DFT-PBE run on C49-TiSi2 (100) surface, 8.9 Å thick layer finished: mean density of states in a window of roughly ±0.2 eV centred on E_F = 0.584 states/eV per atom
DFT-PBE run on Au (Fm-3m), (111) surface, 14.2 Å film finished: mean density of states in a window of roughly ±0.2 eV centred on E_F = 0.292 states/eV per atom
DFT-PBEsol run on ordered Hf0.5Ti0.5Si (110) surface (Pmc2_1), 9.0 Å thick layer finished: mean density of states in a window of roughly ±0.2 eV centred on E_F = 0.739 states/eV per atom
DFT-PBEsol run on NiFe (10-10) surface (R-3m), 5.0 Å thick layer finished: mean density of states in a window of roughly ±0.2 eV centred on E_F = 1.086 states/eV per atom, spin polarization ratio near the Fermi energy = -67.99 %, max. atomic spin moment m_s = 2.864 Bohr magnetons